## TiMo$_2$Sb [P4/nmm]
r2SCAN results
formation enthalpy: -0.15 eV/atom

## LiZn$_2$BS$_4$ [Pna2$_1$]
HSE06 results
formation enthalpy: -0.90 eV/atom

## CuIn$_{11}$W$_{12}$O$_{48}$ [Cm]
r²SCAN+U results
formation enthalpy: -2.04 eV/atom

## Cs$_4$BaCaH$_8$ [Cmmm]
r2SCAN results
formation enthalpy: -0.40 eV/atom

## HfZrO4 [Cmmm]
r2SCAN results
formation enthalpy: -3.72 eV/atom

## Heusler Cu$_2$TiIn [Fm-3m]
HSE06 results
formation enthalpy: -0.14 eV/atom

## Li$_4$PtAg$_4$Sn$_3$ [P3m1]
r2SCAN results
formation enthalpy: -0.34 eV/atom

## Ti$_2$Ta$_2$O$_9$ [Cmmm]
r²SCAN+U results
formation enthalpy: -3.23 eV/atom

## Nb$_4$CuC$_3$Sb [P3m1]
r2SCAN results
formation enthalpy: -0.41 eV/atom

## iron monoboride (FeB) [I4$_1$/amd]
r2SCAN results
formation enthalpy: -0.26 eV/atom
experiment: FeB (orthorhombic, Pnma): formation enthalpy = -71.1 kJ/mol (298.15 K)

## Sr$_{16}$PtTe$_{15}$O$_{64}$ [P2]
r2SCAN results
formation enthalpy: -1.95 eV/atom

## Pd$_6$AsS [P2$_1$/m]
HSE06 results
formation enthalpy: -0.38 eV/atom

## Nb3N5 [Cmcm]
r2SCAN results
formation enthalpy: -1.08 eV/atom

## NbVO$_5$ [P4/n]
r²SCAN+rVV10 results
formation enthalpy: -2.74 eV/atom

## RbOsO4 [Pbcn]
r²SCAN+rVV10 results
formation enthalpy: -1.38 eV/atom

## strontium manganese trioxide (SrMnO$_3$) [Pnma]
r²SCAN+rVV10 results
formation enthalpy: -2.67 eV/atom

## K$_4$Ce$_3$O$_7$(O$_2$) [Cm]
r2SCAN results
formation enthalpy: -2.55 eV/atom

## Na$_2$Sn$_3$B$_3$N$_3$Se$_4$ [P321]
r²SCAN+rVV10 results
formation enthalpy: -0.92 eV/atom

## SrMgBiI [P-3m1]
r²SCAN+rVV10 results
formation enthalpy: -1.19 eV/atom

## SbSeCl [P321]
r²SCAN+D4 results
formation enthalpy: -0.59 eV/atom

## Sr$_3$La$_2$Co$_4$FeO$_{15}$ [R3m]
r2SCAN results
formation enthalpy: -2.27 eV/atom

## Zn$_8$SnS$_8$Cl$_4$ [P-42m]
r²SCAN+rVV10 results
formation enthalpy: -1.02 eV/atom

## La$_4$FeIr$_5$ [Pmna]
r2SCAN results
formation enthalpy: -0.65 eV/atom

## Sr2ZnNiO5 [P-62m]
r²SCAN+U results
formation enthalpy: -2.01 eV/atom